Simulation summary

When 4H-SiC (biaxial ε∥ = -1.2%, (0001) plane) is calculated with PBEsol on HSE06 bands + spin-orbit coupling (remark: doubtful), the electron mobility at 300 K (in the strained plane, on average) is 1231 cm²/(V s). When SiC (4H, P63mc) is measured, the electron mobility is 1000 cm²/(V s) (298 K, undoped).